We ran r²SCAN on ZnAu2SiTe4 (space group I-4, #82) and found that its energy of formation is -0.16 eV/atom.
When Ba3TeO6 (space group I4/m) is calculated with r²SCAN, the energy of formation is -2.48 eV/atom.
We ran r²SCAN+rVV10 on titanium(IV) pyrophosphate (TiP2O7) (space group Fdd2, #43) and found that its energy of formation is -2.63 eV/atom.
When Y3In2Te6 (space group R-3m, #166) is calculated with vdW-DF-cx, the energy of formation is -1.01 eV/atom.